| Formula | Symmetry | System | Functional | Remark | net spin magnetic moment per cell [Bohr magnetons] |
|---|---|---|---|---|---|
| Li2ZrTeO6 | R3 | Pb substituting for Li (site 2 of 2), 25% Pb | r²SCANh | doubtful | 0.998 |